DFT results

PrIrPt (Imma) was studied in r²SCAN, where its N(E) within ~0.2 eV of EF equals 0.924 states/eV per atom, its spin polarisation of the electronic states near the Fermi level equals 38.72 % and its largest local spin magnetic moment μ_spin equals 1.995 μ_B.

nickel ditelluride (No. 58) was studied in BEEF-vdW, where its N(E) within ~0.2 eV of EF equals 0.593 states/eV per atom.